{"compound": "gallium arsenide", "space_group": "F-43m", "system": "iron on a gallium site at an antiphase domain boundary lying on (110), translated along the interface relative to the ideal geometry, total charge 0", "method": "HSE06 on r2SCAN geometries", "remark": "not checked against measurements; an electronic state is unsure; the guest's magnetic state differs between sites", "segregation energy at the site closest to the fault plane (negative = bound) [eV]": 0.003}
{"compound": "AlN (space group P63mc) doped with 1.3×10²¹ cm⁻³ Sc (2.78% of the Al sublattice)", "system": "neutral dopants arranged periodically, fixed undoped r2SCAN cell, without spin-orbit interaction", "method": "LAK on r2SCAN geometries", "remark": "not checked against measurements", "number of delocalized host-band carriers per dopant atom": 0.00}
{"compound": "zincblende SiGe", "system": "v_Si–P_Ge pair, an ordered alloy, charge +1, C3v symmetry, atom: the defect's P, with 3 Si as neighbours", "method": "DFT-r2SCAN", "largest wavenumber from the one-atom partial Hessian (rest of the lattice frozen) [cm-1]": 329, "Einstein wavenumber along the intermediate principal axis (all other atoms fixed) [cm-1]": 328, "Einstein wavenumber along the softest principal axis (all other atoms fixed) [cm-1]": 212}
{"compound": "gaseous C2F5CH2OH", "system": "name: 2,2,3,3,3-pentafluoro-1-propanol", "method": "G0W0@ωB97X-D3(BJ)//ωB97X-D3(BJ)", "remark": "not checked against measurements", "ionisation energy of occupied level 18, counted from the highest, degenerate levels grouped [eV]": 38.8, "ionisation energy of occupied level 20, counted from the highest, degenerate levels grouped [eV]": 40.1}
{"compound": "a single Bi adatom at an A step (with a square microfacet) of Cu(111)", "method": "DFT-PBEsol", "remark": "the same calculation in r2SCAN+rVV10 missed its lab check on barriers", "diffusion barrier for hops on the terrace above the step [eV]": 0.043, "barrier to adatom hopping along the ascending step edge, on the lower terrace side [eV]": 0.257, "step-edge crossing barrier for a downward hop, referenced to the adatom at the upper edge [eV]": 0.627, "Schwoebel barrier for hopping over the step edge (descent saddle less terrace saddle) [eV]": 0.505, "step-descent barrier by exchange, from the upper step edge [eV]": 0.237, "E_ES (exchange), descent saddle relative to terrace saddle [eV]": 0.115}
{"compound": "amorphous Ga-Zn oxide (Ga:Zn = 1:5)", "system": "O atom (bonded to 5 Zn at 1.95 to 2.21 Å), defect-free, quenched sample 3", "method": "DFT-r2SCAN", "remark": "such values missed their lab check; a learned potential made the glass", "oxygen-17 quadrupolar coupling C_Q [MHz]": 3.25, "quadrupolar asymmetry parameter η_Q": 0.54}
{"compound": "bare W(110)", "system": "C atom (in C12H30MoN4; bonded to 3 H and C; one of 6 alike) of reacted Mo(NtBu)2(NMe2)2 (split into C10H24MoN3 (on W) and C2H6N (on W)), coverage 0.67 per nm²", "method": "r2SCAN+rVV10", "remark": "other products may be lower", "minimum bond distance r_min(C–H) [Å]": 1.09, "longest C–H bond length [Å]": 1.11, "bond length d(C-C) [Å]": 1.53, "z − z(top heavy atom of the adsorbate-free surface) [Å]": 3.1}
{"compound": "α-alumina", "system": "point defect Cr_Al, charge -2, spin 5/2, about C3 symmetry, nucleus: Al with 6 O at 1.83 to 1.99 Å, 3.24 Å from the atom with the most spin, mean of 3 alike", "method": "r2SCAN on HSE06 geometries", "e²qQ/h of ²⁷Al [MHz]": -7.11, "spin density integrated over the atom's Voronoi cell [electrons]": 0.003}
{"compound": "monoclinic ZrO2", "space_group": "P21/c", "system": "F on O's site next to Ga on Zr's site, charge -1, spin 1/2, on the O site with 3 Zr at a mean 2.09 Å, about C1 symmetry, nucleus: O with 1 Ga at 1.92 Å and 2 Zr at 2.01 to 2.11 Å, 1.92 Å from the atom with the most spin", "method": "DD-PBE0 on HSE06 geometries", "remark": "this charge is never the stable one", "Fermi contact hyperfine coupling a_iso of ¹⁷O [MHz]": -63.7, "electron–nuclear dipolar coupling constant T for ¹⁷O (A∥ = A_iso + 2T) [MHz]": -7.01, "¹⁷O quadrupole coupling constant [MHz]": -1.90, "spin density integrated over the atom's Voronoi cell [electrons]": 0.050}
{"compound": "the reaction Ir(C2H4)2(acac)* + O* → Ir(C2H4)2* + CH3C(O)2CHC(CH3)O* on Ir(111) precovered with 7.4 O per nm²", "system": "1.61 nm² cell, acac: acetylacetonate", "method": "RPBE//rev-vdW-DF2", "remark": "only an estimate, as no saddle converged", "ΔE‡ from the separately adsorbed reactants [eV]": 2.09}
{"compound": "4H-silicon carbide", "system": "point defect Rhᵢ, 4H polytype, charge +3, atom: Si with 4 C at 1.76 to 2.01 Å and 1 Rh at 2.18 Å, 2.2 Å from the defect", "method": "DFT-r2SCAN", "QTAIM atomic charge of Si in the ground state [e]": 2.66, "Si Bader charge variation ΔQ with respect to the perfect lattice [e]": -0.07}
{"compound": "c-boron nitride", "system": "point defect Pt_B", "method": "DFT-HSE06", "remark": "a charge may not be stable", "lowest thermodynamically stable charge state [e]": -3}
{"compound": "ZnEt2 adsorbed on Pt(111), with a quarter layer of O in fcc hollows (2×2)", "system": "adsorbed as the whole molecule, 0.94 per square nanometre", "method": "r2SCAN+rVV10", "remark": "at best metastable, as a reacted form is lower in r2SCAN+rVV10", "distortion energy of the surface on adsorption [eV]": 0.09, "molecular deformation energy on adsorption [eV]": 0.39, "E_int between the deformed adsorbate and surface [eV]": -1.65, "nonlocal dispersion component of E_ads [eV]": -0.63}
{"compound": "gas-phase ligand exchange between Pt(CH₂CHCH₂)₂ and AlH₃ to form PtH(CH₂CHCH₂) and AlH₂(CH₂CHCH₂)", "method": "ωB97M-V//ωB97X-D3(BJ)", "remark": "not checked against measurements; a lower saddle may exist", "TS enthalpy at 298 K relative to separated reactants (singlet pathway, step 1 of 2) [kJ mol⁻¹]": -51.9}
{"compound": "wurtzite AlN(0001) capacitor with short-circuited Pd(001) electrodes", "system": "8 cation layers, fcc palladium pseudomorphic to the film, single ferroelectric domain, abrupt junctions", "method": "LDA on r2SCAN+rVV10 geometries", "remark": "the same calculation in r2SCAN+rVV10 missed its lab check; includes any change in the interface's bonding", "electron barrier change ΔΦ_n upon polarization switching (away from the electrode minus toward it) [eV]": 0.46}
{"compound": "O-deficient, La-doped monoclinic Hf₀.₂₅Zr₀.₇₅O₂ (P21/c), 12.5% of cation sites holding La and 3.12% of O sites empty for charge neutrality", "system": "relaxed lattice parameters and positions (zero stress), one Zr₂₁Hf₇La₄O₆₂ SQS, no configurational averaging", "method": "DFT (LDA)", "remark": "not checked against measurements", "⟨ε_∞⟩": 5.12}